DFT results

We ran rev-vdW-DF2 on solid Ba(C5Me5)2(C4H13N3) (C4H13N3 has SMILES NCCNCCN) (molecular crystal, space group C2/c, 4 formula units per primitive cell, an ordered model of a disordered crystal) (remark: this method missed its lab check on differences between like compounds; probably too high, as the crystal has no thermal expansion or disorder; a very soft mode may overstate the entropy and pressure) and found that its solid-to-vapor entropy change at 1 bar and 298 K is 252 J/(mol K).